Computed values

SrIrIn4 (Pmma)
functional: r2SCAN+rVV10
elongation of the equilibrium shape: 1.07
flatness of the equilibrium shape: 1.06
share of the equilibrium shape on its main form of face: 35 %
mean surface energy of the equilibrium shape: 1.059 J/m²
formation energy of a 5 nm particle: -0.280 eV per atom
sphericity of the equilibrium shape: 0.96

MnPt₆Sb (P4/mmm, #123)
functional: r2SCAN
remark: with most of the surface rearranged
elongation of the equilibrium shape: 1
flatness of the equilibrium shape: 1.19
mean surface energy of the equilibrium shape: 1.47 J/m²
formation energy of a 5 nm particle: -0.177 eV per atom
sphericity of the equilibrium shape: 0.94

CaB₂O₄ (Pbcn, #60)
functional: r2SCAN
elongation of the equilibrium shape: 1.126
flatness of the equilibrium shape: 1.72
share of the equilibrium shape on its main form of face: 37 %
mean surface energy of the equilibrium shape: 0.66 J/m²
formation energy of a 5 nm particle: -2.848 eV per atom
sphericity of the equilibrium shape: 0.83

Sr₂InTaO₆ (I4/m, #87)
functional: r2SCAN
elongation of the equilibrium shape: 1.07
flatness of the equilibrium shape: 1
share of the equilibrium shape on its main form of face: 17 %
mean surface energy of the equilibrium shape: 1.349 J/m²
formation energy of a 5 nm particle: -2.826 eV per atom
sphericity of the equilibrium shape: 0.95

Zr4BN2 (Cmcm)
functional: r2SCAN+rVV10
elongation of the equilibrium shape: 1.03
flatness of the equilibrium shape: 1.02
share of the equilibrium shape on its main form of face: 32 %
mean surface energy of the equilibrium shape: 2.319 J/m²
formation energy of a 5 nm particle: -1.130 eV per atom
sphericity of the equilibrium shape: 0.94

HfZr₉In₂ (P4/mmm, #123)
functional: r2SCAN+rVV10
elongation of the equilibrium shape: 1
flatness of the equilibrium shape: 1.058
share of the equilibrium shape on its main form of face: 30 %
mean surface energy of the equilibrium shape: 1.88 J/m²
formation energy of a 5 nm particle: 0.149 eV per atom
sphericity of the equilibrium shape: 0.95

Ca₂Ge₃O₈ (C2/m, #12)
functional: r2SCAN
elongation of the equilibrium shape: 1.31
flatness of the equilibrium shape: 1.023
share of the equilibrium shape on its main form of face: 37 %
mean surface energy of the equilibrium shape: 0.95 J/m²
formation energy of a 5 nm particle: -2.274 eV per atom
sphericity of the equilibrium shape: 0.92

NaTi2O4 (Pnma)
functional: r2SCAN
elongation of the equilibrium shape: 1.14
flatness of the equilibrium shape: 1.09
share of the equilibrium shape on its main form of face: 27 %
mean surface energy of the equilibrium shape: 1.022 J/m²
formation energy of a 5 nm particle: -2.943 eV per atom
sphericity of the equilibrium shape: 0.92

Ba3Nb2S7 (I4/mmm)
functional: r2SCAN+rVV10
elongation of the equilibrium shape: 1
flatness of the equilibrium shape: 1.237
share of the equilibrium shape on its main form of face: 37 %
mean surface energy of the equilibrium shape: 0.61 J/m²
formation energy of a 5 nm particle: -1.742 eV per atom
sphericity of the equilibrium shape: 0.89

IrS₂ (Pnma, #62)
functional: r2SCAN
elongation of the equilibrium shape: 1.45
flatness of the equilibrium shape: 1.18
share of the equilibrium shape on its main form of face: 23 %
mean surface energy of the equilibrium shape: 0.979 J/m²
formation energy of a 5 nm particle: -0.385 eV per atom
sphericity of the equilibrium shape: 0.91

Cs3CoBr5 (I4/mcm)
functional: r2SCAN+rVV10
elongation of the equilibrium shape: 1.33
flatness of the equilibrium shape: 1
share of the equilibrium shape on its main form of face: 32 %
mean surface energy of the equilibrium shape: 0.24 J/m²
formation energy of a 5 nm particle: -1.553 eV per atom
sphericity of the equilibrium shape: 0.935

EuYIn (P6₃/mmc, #194)
functional: r2SCAN
elongation of the equilibrium shape: 1
flatness of the equilibrium shape: 1.12
share of the equilibrium shape on its main form of face: 32 %
mean surface energy of the equilibrium shape: 0.898 J/m²
formation energy of a 5 nm particle: -0.273 eV per atom
sphericity of the equilibrium shape: 0.97

La₅C₂Cl₉ (P1̄, #2)
functional: r2SCAN
elongation of the equilibrium shape: 1.15
flatness of the equilibrium shape: 1.25
share of the equilibrium shape on its main form of face: 27 %
mean surface energy of the equilibrium shape: 0.362 J/m²
formation energy of a 5 nm particle: -2.220 eV per atom

Pd2CdAl (P4/mmm)
functional: r2SCAN
elongation of the equilibrium shape: 1
flatness of the equilibrium shape: 1.08
share of the equilibrium shape on its main form of face: 43 %
mean surface energy of the equilibrium shape: 1.293 J/m²
formation energy of a 5 nm particle: -0.564 eV per atom
sphericity of the equilibrium shape: 0.94

Ni₇GeAs₂ (I4/mmm, #139)
functional: r2SCAN
remark: with most of the surface rearranged
elongation of the equilibrium shape: 1
flatness of the equilibrium shape: 1.1
share of the equilibrium shape on its main form of face: 41 %
mean surface energy of the equilibrium shape: 1.385 J/m²
formation energy of a 5 nm particle: -0.092 eV per atom
sphericity of the equilibrium shape: 0.96

SrRh₂Ge₂ (I4/mmm, #139)
functional: r2SCAN
elongation of the equilibrium shape: 1
flatness of the equilibrium shape: 1.43
share of the equilibrium shape on its main form of face: 40.3 %
mean surface energy of the equilibrium shape: 1.20 J/m²
formation energy of a 5 nm particle: -0.670 eV per atom
sphericity of the equilibrium shape: 0.93

monoclinic LaVO₄
functional: r2SCAN
elongation of the equilibrium shape: 1.49
flatness of the equilibrium shape: 1.1
share of the equilibrium shape on its main form of face: 45 %
mean surface energy of the equilibrium shape: 0.63 J/m²
formation energy of a 5 nm particle: -3.202 eV per atom
sphericity of the equilibrium shape: 0.876

iridarsenite (IrAs2) (P21/c)
functional: r2SCAN
elongation of the equilibrium shape: 1.06
flatness of the equilibrium shape: 1.17
share of the equilibrium shape on its main form of face: 25 %
mean surface energy of the equilibrium shape: 1.459 J/m²
formation energy of a 5 nm particle: -0.344 eV per atom
sphericity of the equilibrium shape: 0.91

HfIrSi (Pnma, #62)
functional: r2SCAN
elongation of the equilibrium shape: 1
flatness of the equilibrium shape: 1.04
share of the equilibrium shape on its main form of face: 31.7 %
mean surface energy of the equilibrium shape: 2.26 J/m²
formation energy of a 5 nm particle: -0.883 eV per atom
sphericity of the equilibrium shape: 0.96

YNiGe₂ (Cmcm, #63)
functional: r2SCAN
elongation of the equilibrium shape: 1.21
flatness of the equilibrium shape: 1.05
share of the equilibrium shape on its main form of face: 50 %
mean surface energy of the equilibrium shape: 1.14 J/m²
formation energy of a 5 nm particle: -0.586 eV per atom
sphericity of the equilibrium shape: 0.94

Hf2ZnN (Cmcm)
functional: r2SCAN
elongation of the equilibrium shape: 1.02
flatness of the equilibrium shape: 1.13
share of the equilibrium shape on its main form of face: 29 %
mean surface energy of the equilibrium shape: 1.86 J/m²
formation energy of a 5 nm particle: -0.869 eV per atom
sphericity of the equilibrium shape: 0.93

La₅Os₂O₁₂ (C2/m, #12)
functional: r2SCAN
elongation of the equilibrium shape: 1.17
flatness of the equilibrium shape: 1.02
share of the equilibrium shape on its main form of face: 43 %
mean surface energy of the equilibrium shape: 0.916 J/m²
formation energy of a 5 nm particle: -2.765 eV per atom
sphericity of the equilibrium shape: 0.90

Ti₃TaC₂ (R3̄m, #166)
functional: r2SCAN+rVV10
elongation of the equilibrium shape: 1
flatness of the equilibrium shape: 1.238
mean surface energy of the equilibrium shape: 2.43 J/m²
formation energy of a 5 nm particle: -0.428 eV per atom

Mn2FeTaO6 (R3)
functional: r2SCAN+U
elongation of the equilibrium shape: 1

MgBeSn₂As₄ (I4̄, #82)
functional: r2SCAN+rVV10
elongation of the equilibrium shape: 1.087
flatness of the equilibrium shape: 1
share of the equilibrium shape on its main form of face: 34 %
mean surface energy of the equilibrium shape: 0.87 J/m²
formation energy of a 5 nm particle: -0.137 eV per atom
sphericity of the equilibrium shape: 0.96

Ba₄O₃ (R3̄m, #166)
functional: r2SCAN+rVV10
elongation of the equilibrium shape: 1.1
flatness of the equilibrium shape: 1
mean surface energy of the equilibrium shape: 0.46 J/m²
formation energy of a 5 nm particle: -2.286 eV per atom
sphericity of the equilibrium shape: 0.91

Sr₄Cu₂O₇ (P2₁/c, #14)
functional: r2SCAN+U
elongation of the equilibrium shape: 1.21
flatness of the equilibrium shape: 1.26
share of the equilibrium shape on its main form of face: 38 %
mean surface energy of the equilibrium shape: 0.87 J/m²
formation energy of a 5 nm particle: -2.114 eV per atom

orthorhombic Y₂Mo₃O₁₂ (Pbcn, #60)
functional: r2SCAN
remark: with most of the surface rearranged
elongation of the equilibrium shape: 1.06
flatness of the equilibrium shape: 1.287
share of the equilibrium shape on its main form of face: 40 %
mean surface energy of the equilibrium shape: 0.49 J/m²
formation energy of a 5 nm particle: -2.634 eV per atom

UWC2 (Pnma)
functional: r2SCAN+rVV10
elongation of the equilibrium shape: 1
flatness of the equilibrium shape: 1.17
share of the equilibrium shape on its main form of face: 30 %
mean surface energy of the equilibrium shape: 2.86 J/m²
formation energy of a 5 nm particle: -0.103 eV per atom
sphericity of the equilibrium shape: 0.95

AlB2-type NbB₂ (P6/mmm, #191)
functional: r2SCAN
elongation of the equilibrium shape: 1
flatness of the equilibrium shape: 1.04
share of the equilibrium shape on its main form of face: 100 %
mean surface energy of the equilibrium shape: 1.807 J/m²
formation energy of a 5 nm particle: -0.612 eV per atom
sphericity of the equilibrium shape: 0.88

D024 HfPd3 (P63/mmc)
functional: r2SCAN+rVV10
elongation of the equilibrium shape: 1
flatness of the equilibrium shape: 1.046
share of the equilibrium shape on its main form of face: 29 %
mean surface energy of the equilibrium shape: 2.38 J/m²
formation energy of a 5 nm particle: -0.605 eV per atom
sphericity of the equilibrium shape: 0.96

La₄Sb₂Te (I4̄2d, #122)
functional: r2SCAN+rVV10
elongation of the equilibrium shape: 1
flatness of the equilibrium shape: 1.03
mean surface energy of the equilibrium shape: 1.00 J/m²
formation energy of a 5 nm particle: -1.173 eV per atom
sphericity of the equilibrium shape: 0.98